HSE06 ΔSCF run on a-HfO₂ on a-InGaZnO₄, O atom (bonded to 2 Ga at 1.86 to 1.91 Å, 1 Zn at 1.93 Å and 1 In at 2.27 Å; 4.5 Å from the defect's centre; 4.8 Å into the amorphous InGaZnO4 from the interface) at an O vacancy with added 2 H (charge +2; 5.1 Å into the amorphous InGaZnO4 from the interface) in a stack (remark: atoms' shifts narrowly missed their lab check; one small model of the interface; includes a wider rearrangement of the stack; the passivant doesn't stay bonded at the defect) finished: O 1s binding energy shift with respect to the same atom without the defect = 0.73 eV
LAK on r²SCAN geometries run on amorphous ternary oxide containing indium and gallium in a mole ratio of 3 to 1, Ga atom (bonded to 6 O; 3.71 Å from the defect) at interstitial H (charge -1; as H on metal; nearest metals In at 1.8 Å, In at 1.9 Å, In at 3.0 Å, In at 3.1 Å and In at 3.1 Å) (remark: such values missed their lab check; a learned potential made the glass; usually not the lowest form at this charge) finished: gallium-71 quadrupolar coupling C_Q = -27.7 MHz